First-principles data

Compound; Space group; Case; Theory; Remark; Result
orthorhombic tungsten ditelluride (WTe2); Pmn2_1, no. 31; two-dimensional structure, layer count 2; rVV10; -; density of states N(E) averaged over approximately EF ± 0.2 eV 0.190 states/eV per atom
orthorhombic PtTe5(100) surface; Cmmm, no. 65; 6.2 Å thick film; MS-B86bl; -; density of states N(E) averaged over approximately EF ± 0.2 eV 0.589 states/eV per atom
orthorhombic Fe7Mn(100) surface; Cmmm, no. 65; 4.2 Å thick film; HSE06 hybrid DFT; -; "density of states N(E) averaged over approximately EF ± 0.2 eV 0.296 states/eV per atom; spin polarization P close to the Fermi level 16.72 %; highest spin moment of any atom 4.157 μB"
tetragonal IrSi3Th(100) surface; I4mm, no. 107; 8.5 Å thick film; r2SCAN meta-GGA; -; density of states N(E) averaged over approximately EF ± 0.2 eV 0.302 states/eV per atom
rhombohedral LaLuO2; R-3m, no. 166; -; r²SCAN+D4; -; density of states N(E) averaged over approximately EF ± 0.2 eV 0.183 states/eV per atom
PtPdNi2; -; (11-20) film, about 8 Å thick, with Fe for the outermost Pd; DFT (PBEsol); -; "density of states N(E) averaged over approximately EF ± 0.2 eV 1.362 states/eV per atom; spin polarization P close to the Fermi level -67.18 %; highest spin moment of any atom 3.229 μB"
HfTiSe4; C2/m; sheet, 1 layer; DFT-LDA; -; density of states N(E) averaged over approximately EF ± 0.2 eV 0.209 states/eV per atom
tetragonal Mn3Nb2Ta(110) surface; P4/mmm, no. 123; 4.3 Å thick film; r2SCAN meta-GGA; -; "density of states N(E) averaged over approximately EF ± 0.2 eV 0.909 states/eV per atom; spin polarization P close to the Fermi level -29.65 %; highest spin moment of any atom 3.084 μB"
TaNiGa; I4mm; (100) surface, 11.4 Å film; r²SCAN-L; -; density of states N(E) averaged over approximately EF ± 0.2 eV 0.747 states/eV per atom
ZrNb3CN3; P3m1; (11-20) surface, 7.6 Å film; DFT (PBEsol); -; density of states N(E) averaged over approximately EF ± 0.2 eV 0.689 states/eV per atom
tetragonal Ta5Ti2(100) surface; I4/mmm, no. 139; 6.5 Å thick film; r2SCAN meta-GGA; -; density of states N(E) averaged over approximately EF ± 0.2 eV 1.108 states/eV per atom
Mg3Ge2; P43212; (101) surface, 9.9 Å film; DFT (PBEsol); -; density of states N(E) averaged over approximately EF ± 0.2 eV 0.340 states/eV per atom
Ca2Cu2Ga; -; slab cut parallel to the (100) plane, thickness ~8 Å, Mg replacing the outermost Ca atoms; AM05; -; density of states N(E) averaged over approximately EF ± 0.2 eV 0.502 states/eV per atom
tetragonal Au2Ta3(001) surface; I4/mmm, no. 139; 22.8 Å thick film; DFT (PBEsol); -; density of states N(E) averaged over approximately EF ± 0.2 eV 0.719 states/eV per atom
Sc4TiSb5; I4/mmm; -; HSE06 hybrid DFT; -; density of states N(E) averaged over approximately EF ± 0.2 eV 0.275 states/eV per atom
tetragonal Nb5Ru3(110) surface; P4/mmm, no. 123; 4.5 Å thick film; r2SCAN meta-GGA; -; density of states N(E) averaged over approximately EF ± 0.2 eV 1.159 states/eV per atom
N3Sc2Zr; -; slab cut parallel to the (001) plane, approx. thickness: 10 Å, orientation: {110} (parent cubic basis); DFT (PBEsol); -; density of states N(E) averaged over approximately EF ± 0.2 eV 0.274 states/eV per atom
Hf5NbRu6; Immm; (001) surface, 6.8 Å film; r2SCAN meta-GGA; -; density of states N(E) averaged over approximately EF ± 0.2 eV 0.654 states/eV per atom
AgCu3; -; slab cut parallel to the (110) plane, slab thickness ca. 8 Å, Miller indices {100} in the underlying cubic lattice, Rh substitution at the outermost Ag positions; DFT (PBEsol); -; density of states N(E) averaged over approximately EF ± 0.2 eV 0.541 states/eV per atom
tetragonal AuMgSr2(110) surface; P4/mmm, no. 123; 10.8 Å thick film; HSE06 hybrid DFT; -; density of states N(E) averaged over approximately EF ± 0.2 eV 0.663 states/eV per atom
RhNiCuGa; F-43m; (110) surface, 4.1 Å film; EV93; -; density of states N(E) averaged over approximately EF ± 0.2 eV 0.969 states/eV per atom
MoRh2Zn; P4/mmm; (110) surface, 3.9 Å film; HSE06 hybrid DFT; -; density of states N(E) averaged over approximately EF ± 0.2 eV 0.650 states/eV per atom
hexagonal Al6FeGe2(10-10) surface; P-62m, no. 189; 17.5 Å thick film; HSE06 hybrid DFT; -; density of states N(E) averaged over approximately EF ± 0.2 eV 0.186 states/eV per atom
Pd6Au5In; Immm; (001) surface, 18.7 Å film; mBEEF; doubtful; density of states N(E) averaged over approximately EF ± 0.2 eV 0.460 states/eV per atom